Calculated properties

amorphous SiO2 film surface with an areal OH density of 4.1/nm², reaction O-H* + Ru(dmpd)2 → O-Ru(dmpd)* + Hdmpd (Ru(dmpd)2 = bis(2,4-dimethylpentadienyl)ruthenium) at a full inhibitor layer of bis(dimethylamino)dimethylsilane (bound by SiMe2(NMe2)2 + H* → SiC4H12N* + C2H7N; 2.1 per nm²), less one molecule per cell,, supercell area of 1.45 nm² | r²SCAN+rVV10 (remark: one patch of a glass that a learned potential made; the reference layer relaxed to a lower form; the slab has a lower form) | reacting H···C separation at the transition state: 1.50 Å | reacting Ru···O separation at the transition state: 2.25 Å | reacting O···H separation at the transition state: 1.15 Å | shortest of the 5 reacting Ru–C distances at the transition state: 2.15 Å | rTS(Ru–C), longest of 5 reacting contacts: 3.43 Å